DFT results

DFT-r2SCAN gives TiCuZn11 (space group C2/m) a magnitude of the Cu quadrupole coupling constant of 5.12 MHz and a maximum copper nuclear quadrupole resonance (NQR) frequency of 2.64 MHz.
DFT-r2SCAN predicts that La2Pd2Ge (space group C2/c) has a magnitude of the Pd quadrupole coupling constant of 355 MHz, a maximum palladium nuclear quadrupole resonance (NQR) frequency of 106 MHz, an electric field gradient Vzz at Ge of 4.64 ×10²¹ V/m², a germanium electric field gradient (EFG) asymmetry parameter of 0.14, a magnitude of the Ge quadrupole coupling constant of 22.0 MHz and a maximum germanium nuclear quadrupole resonance (NQR) frequency of 3.66 MHz.
DFT-r2SCAN predicts that Mg2CrRh9 (space group P4/mmm) has a magnitude of the Cr quadrupole coupling constant of 2.73 MHz and a maximum chromium nuclear quadrupole resonance (NQR) frequency of 1.37 MHz.
DFT-r2SCAN predicts that CaCu3Al2 (space group Cmmm) has a magnitude of the Al quadrupole coupling constant of 4.20 MHz and a maximum aluminum nuclear quadrupole resonance (NQR) frequency of 1.19 MHz.
r2SCAN+U gives K4ScPu3O12 (space group I4/m) a magnitude of the Sc quadrupole coupling constant of 15.4 MHz and a maximum scandium nuclear quadrupole resonance (NQR) frequency of 3.29 MHz.
r2SCAN+rVV10 predicts that C18H13BrN2O (space group P-1) has a magnitude of the Br quadrupole coupling constant of 546 MHz and a maximum bromine nuclear quadrupole resonance (NQR) frequency of 273 MHz.
r2SCAN+rVV10 gives C10H8Br2HgN2S2 (space group C2/c) a magnitude of the S quadrupole coupling constant of 41.6 MHz, a maximum sulfur nuclear quadrupole resonance (NQR) frequency of 22.9 MHz, an electric field gradient Vzz at Br of 40.4 ×10²¹ V/m², a bromine electric field gradient (EFG) asymmetry parameter of 0.03, a magnitude of the Br quadrupole coupling constant of 302 MHz and a maximum bromine nuclear quadrupole resonance (NQR) frequency of 151 MHz.
DFT-r2SCAN gives SrCaNi2In4 (space group Amm2) a magnitude of the Ca quadrupole coupling constant of 2.31 MHz and a maximum calcium nuclear quadrupole resonance (NQR) frequency of 0.453 MHz.